DFT results

splitting of Si(CH3)2F–OSiH3 (a cluster mimicking low-k organosilica) at the Si–O bond by F⁻ in water, explicit solvation by 3 further H2O, 1 mol dm⁻³ etchant, by an associative mechanism | ωB97M-V/C-PCM//B3LYP-D4 (remark: this method missed its lab check; the change with temperature is unreliable) | log10 of the Eyring rate constant per bond (s⁻¹) at 80 °C and 1 M etchant: 0.7
diamond (carbon), V_C–B_C complex, charge +1, atom: C with 3 C at 1.53 to 1.56 Å and 1 B at 1.54 Å, 1.5 Å from the defect | PBEsol ΔSCF on r²SCAN geometries (remark: such values missed their lab check) | C 1s XPS chemical shift relative to the defect-free host: -0.38 eV
gas-phase reaction SiCl(CH3)3 + Si(OH)3(Si(OH)3) → Si(CH3)3(Si(OH)3) + SiCl(OH)3, second reactant: a molecular model of an oxygen vacancy, which is an Si-Si bond; surface modeled: silica | transition-state theory with Eckart tunneling on ωB97M-V//ωB97X-D3(BJ) (remark: not checked against measurements; another of the model's groups binds in the highest saddle, which may lie too low) | log₁₀ of the rate coefficient in cm³ molecule⁻¹ s⁻¹ at 100 °C in the high-pressure limit: -46.5 | log₁₀ of the rate coefficient in cm³ molecule⁻¹ s⁻¹ at 200 °C in the high-pressure limit: -40.3 | log₁₀ of the rate coefficient in cm³ molecule⁻¹ s⁻¹ at 300 °C in the high-pressure limit: -36.2 | log₁₀ of the rate coefficient in cm³ molecule⁻¹ s⁻¹ at 400 °C in the high-pressure limit: -33.4
low-density a-InGaZnO4 model with ρ = 5.24 g·cm⁻³, O atom (neighbours Zn at 1.84 Å (which has 3 O), Ga at 1.86 Å (4 O), Zn at 1.90 Å (4 O); 3.05 Å from the defect) at an O vacancy (charge +2; the missing O was bonded to 2 Ga and 1 Zn; nearest metals Zn at 2.8 Å, Ga at 3.0 Å, Ga at 3.1 Å, Ga at 3.1 Å and Zn at 3.1 Å) | HSE06 ΔSCF on r²SCAN geometries (remark: not checked against measurements; a learned potential made the glass; includes a lasting rearrangement of the glass; without the cell's charged background, about 0.2 eV higher per unit of positive charge) | E_B(O 1s) − ⟨E_B(O 1s, defect-free film)⟩: 0.71 eV
gas-phase reaction Hf(MeCp)2Me(OMe) + H2O → Hf(MeCp)Me(OH)(OMe) + MeCpH | ωB97M-V//PBE0-D3(BJ) (remark: not checked against measurements) | reaction enthalpy change, ΔH_rxn (298 K): 13.1 kJ/mol | ΔG_rxn at 298 K and 1 bar: -6 kJ/mol | ΔG_rxn at 500 K and 1 bar: -20 kJ/mol | ΔG_rxn at 700 K and 1 bar: -33 kJ/mol
decomposition of surface-bound CF3 to surface-bound CF2 and fluorine adatom on Mo(110) | harmonic transition-state theory on optB88-vdW//rev-vdW-DF2 (remark: the same calculation in rev-vdW-DF2 missed its lab check on barriers; further bonds break past the saddle) | decadic logarithm of the forward rate coefficient in s⁻¹ at 200 °C: 12.5 | decadic logarithm of the forward rate coefficient in s⁻¹ at 300 °C: 12.7 | decadic logarithm of the forward rate coefficient in s⁻¹ at 400 °C: 12.8 | log10 of the reverse reaction rate per site in s⁻¹ at unit coverages and 300 °C: 2.6
Cl⁻ formation from gaseous CClBrI2 by electron-induced ion-pair dissociation, leaving CBrI2⁺ | ωB97M-V//ωB97X-D3(BJ) (remark: not checked against measurements) | thermodynamic threshold (T = 0 K): 6.90 eV
a-InGaZnO (In:Ga:Zn = 1:1:2), In atom (bonded to 5 O; 3.02 Å from the defect) at interstitial H (charge -1; as a hydroxyl; nearest metals Ga at 2.5 Å, In at 2.7 Å, Ga at 2.8 Å, In at 3.0 Å and Zn at 3.1 Å) | r2SCAN (remark: not checked against measurements; a learned potential made the glass; the structure isn't a minimum in HSE06; metals trap two of the electrons, and in HSE06 such forms are almost never as stable as charge +1; includes a lasting rearrangement of the glass; without the cell's charged background, about 0.2 eV higher per unit of positive charge; with the core hole its sign may differ) | initial-state In 1s core-level shift (CLS) from the mean In binding energy in the defect-free film: 0.01 eV | In 1s BE shift (initial state only, same atom, defective minus pristine): 0.51 eV